Computed values

[DD-r2SCAN] 4H-SiC, Co_Si, Si_h site, net magnetic moment 0 μB when the charge is +1 and 1 μB when it is 0: generalized coordinate change ΔQ, charge states +1/0 = 0.88 amu^½ Å, maximum ionic displacement between the +1 and 0 charge states = 0.11 Å